Simulation summary

| Crystal | Case | Method | Remark | ΔBE_final(O 1s) vs. substrate peak [eV] |
|---|---|---|---|---|
| hydroxyl-terminated wurtzite ZnO(0001) with bridging OH at a surface density of 5.6 nm⁻² | surface O atom (bonded to 2 H and Zn; donating 2 H bonds to O; 0.6 Å above the adsorbate-free surface's top heavy atom) beside reacted SiMe3Cl (split into C3H9Si (on O) and Cl (on Zn)), adsorbate coverage of 0.92 per nm² | r²SCAN ΔSCF on r²SCAN+rVV10 geometries | its lab check passed, but had no case like this; the slab has an unscreened polarization field; other products may be lower | 1.69 |